DFT results

- hexagonal ZrNi3Ga2 (space group P6_3/mmc): r2SCAN minimum nickel–gallium bond distance d_min 2.41 Å, minimum zirconium–nickel bond distance d_min 2.69 Å
- rhombohedral Sr2PtAlO6 (space group R-3m): r2SCAN minimum aluminum–oxygen bond distance d_min 1.87 Å, minimum platinum–oxygen bond distance d_min 1.96 Å, minimum strontium–oxygen bond distance d_min 2.71 Å
- trigonal CsAgHfCl6 (space group P-31c): r2SCAN+rVV10 minimum hafnium–chlorine bond distance d_min 2.46 Å, minimum silver–chlorine bond distance d_min 2.74 Å, minimum cesium–chlorine bond distance d_min 3.42 Å
- fibrous red P (space group P-1): r2SCAN+rVV10 d_NN(P–P) 2.19 Å